{"compound": "AlSc3GeO8", "space_group": "Cm", "method": "DFT-r2SCAN", "calculated energy band gap [eV]": 4.05}
{"compound": "Ta2Mg3O8", "space_group": "R-3m", "method": "DFT-r2SCAN", "low-frequency dielectric constant": 7.8}
{"compound": "B2NP", "space_group": "P3m1", "system": "under an applied pressure of 8 GPa", "method": "SCAN", "atomic volume [Å3/atom]": 8.5}
{"compound": "strontium indium sulfide", "space_group": "I422", "method": "DFT-HSE06", "me* [m_e]": 0.28}
{"compound": "MgHfO3", "space_group": "R32", "method": "PBEsol+U", "atomic volume [Å3/atom]": 12.2}
{"compound": "gallium orthoarsenate", "space_group": "F-43m", "method": "DFT-HSE06", "calculated min. direct gap [eV]": 4.994}
{"compound": "NiLi3", "space_group": "P4/mmm", "method": "DFT-HSE06", "remark": "doubtful: it relaxed to a cell whose proportions differ from the given one's by over 8%", "heat of formation [eV/atom]": 0.08}
{"compound": "VHf3Si2", "space_group": "Cmmm", "method": "DFT-HSE06", "remark": "doubtful: the average over energy may be far from the value at the Fermi level itself, and can even change the other way", "DOS near EF (about ±0.4 eV) [states/eV per atom]": 0.515}
{"compound": "AuPdO2", "space_group": "P2/m", "method": "DFT-HSE06", "calculated energy band gap [eV]": 0.00}
{"compound": "IrPd7", "space_group": "Fm-3m", "method": "PET-MAD-S 1.6 (machine-learned potential)", "isotropic shear modulus μ (Hill approximation) [GPa]": 64.85, "isotropic Young's modulus in the Voigt–Reuss–Hill (VRH) scheme [GPa]": 176.3, "elastic tensor component C11 [GPa]": 257.4, "elastic tensor component C12 [GPa]": 185.0, "elastic tensor component C44 [GPa]": 95.77, "Poisson's ratio νH in the Hill approximation": 0.359}
{"compound": "In3B3As4Sb2", "space_group": "P3m1", "method": "DFT-PBEsol", "bulk modulus B [GPa]": 65}
{"compound": "Ru3W", "space_group": "I4/mmm", "method": "MACE-MPA-0 (machine-learned potential)", "bulk modulus B [GPa]": 318}
{"compound": "HfSn3O8", "space_group": "Pmmm", "method": "DFT-r2SCAN", "isotropic shear modulus μ (Hill approximation) [GPa]": 101.5, "isotropic Young's modulus in the Voigt–Reuss–Hill (VRH) scheme [GPa]": 262.9, "Poisson's ratio νH in the Hill approximation": 0.295, "longitudinal sound speed in the polycrystalline material [km/s]": 6.822, "polycrystalline shear wave velocity [km/s]": 3.679}
{"compound": "AuRbKBr3F", "space_group": "Pm", "method": "DFT (LDA)", "DOS near EF (about ±0.2 eV) [states/eV per atom]": 0.418}
{"compound": "InCuSc", "space_group": "P63/mmc", "method": "DFT-r2SCAN", "bulk modulus B [GPa]": 88}
{"compound": "TlKI2", "space_group": "R3m", "method": "DFT-HSE06", "calculated energy band gap [eV]": 3.61}
{"compound": "AlTi3N2", "space_group": "P63/mmc", "method": "SevenNet-l3i5 (machine-learned potential)", "lowest zone-center optical phonon frequency (negative if imaginary) [cm^-1]": 61.45}
{"compound": "V4C", "space_group": "I41/amd", "method": "PET-OMAD-S (machine-learned potential)", "bulk modulus B [GPa]": 230}
{"compound": "TiGeSn2S4Se4", "space_group": "P1", "method": "r²SCAN+D3(BJ)", "heat of formation [eV/atom]": -0.63}
{"compound": "Ca2Pd3Zn", "space_group": "R-3m", "method": "DFT-HSE06", "calculated energy band gap [eV]": 0.00}
{"compound": "Fe2Ir2CaSrSi4", "space_group": "C222", "method": "optB86b-vdW", "DOS near EF (about ±0.2 eV) [states/eV per atom]": 0.621}
{"compound": "CuWHf", "space_group": "P4/nmm", "method": "DFT-PBEsol", "calculated energy band gap [eV]": 0.00}
{"compound": "GaIrHfMg", "space_group": "F-43m", "method": "RPA@r²SCAN", "heat of formation [eV/atom]": -0.57}
{"compound": "Hf2AlNaO6", "space_group": "R3", "method": "DFT-PBEsol", "remark": "doubtful", "directional harmonic mean hole mass ⟨1/mh*⟩⁻¹ [m_e]": 3.234}